Computed values

formula; symmetry; theory; result
RhNpO4; #109; r2SCAN+U; volume 12.8 Å³/atom
CuMg2V2O8; P21/c; DFT (r2SCAN); "shear modulus 61.3 GPa; Young's modulus 156 GPa; Poisson ratio 0.27; density 3.95 g/cm³; hydrostatic bulk modulus 108 GPa; universal anisotropy index 0.25"
Ti2RuCu; P4/mmm; DFT (r2SCAN); "interband ε2 (3 eV) 21; interband ε2 (5 eV) 14"
Sr3La2UAs6; #12; hybrid DFT (HSE06); computed band gap 1.19 eV
C7H10N2O6; #4; r2SCAN+rVV10; volume 8.7 Å³/atom
Tl3Sc3USe8; #166; r2SCAN+rVV10 shifted to the HSE06 gap; "refractive index at long wavelengths 2.75; electronic permittivity 7.56; refractive index at 589 nm 3.13; birefringence at long wavelengths 0.031; birefringence at 589 nm 0.187; onset of direct absorption at 1 per μm 1.64 eV"
Y6SiAs2Se3; C2/m; DFT (r2SCAN); "band centre from the Fermi level (filled shells, As 4p) -3.23 eV; electrons per atom (filled shells, Se 4p) 4.7; band centre from the Fermi level (filled shells, Se 4p) -4.71 eV"
C11H15CrN2O10; #15; r2SCAN+rVV10; "hole mass (along c) 4.1 m_e; hole mass (along b) 31 m_e; hole mass (normal to the bc plane) 34 m_e"